Computed values

Task: estimate the MACE-MPA-0 (machine-learned potential) result for Cu2S3Sn (Cmc21).
Answer: Debye temperature from elastic constants 274.1 K
In the lab, Cu2S3Sn (phase not stated) shows a Debye temperature of 214 K.

Q: What does DFT (PBEsol) give for BiLaO2Te (I4mm)?
A: The Debye temperature from elastic constants is 246.0 K.

Q: What does DFT (PBEsol) give for K2SnSeTe (P21/m)?
A: The Debye temperature from elastic constants is 139.9 K.

Q: What does DFT (PBEsol) give for BrCl2Rb (R-3m)?
A: The Debye temperature from elastic constants is 144.3 K.

Task: estimate the hybrid DFT (HSE06) result for LaMg2P3Zn (P63/mmc).
Answer: Debye temperature from elastic constants 388.4 K

Task: estimate the vdW-DF2 result for CuIr2Zn (P4mm).
Answer: Debye temperature from elastic constants 277.0 K

Q: What does PET-OMAD-S (machine-learned potential) give for K2Mg2AsP (P4mm) (1 + 1 superlattice)?
A: The Debye temperature from elastic constants is 309.9 K.

Q: What does DFT (PBEsol) give for CHf2N3Ti2 (Cmmm)?
A: The Debye temperature from elastic constants is 653.4 K.